{"formula": "cubic MoAs₂", "sg": "Pa3̄, no. 205", "xc": "PET-OMat-S (machine-learned potential)", "ΔE relative to C2/m [meV per atom]": 621.8}